Calculated properties

crystal, symmetry, functional, MLIP-relaxed volume (no DFT relaxation) [Å^3/atom], "E_f (MLIP energy and geometry, not DFT-relaxed) [eV atom⁻¹]", "MLP-predicted formation energy with respect to competing phases for a structure relaxed by the MLP only, without DFT [meV per atom]"
Y₂CN, I4₁/amd, "a learned potential, on a structure that the potential relaxed and DFT didn't", 15.32, -0.987, 211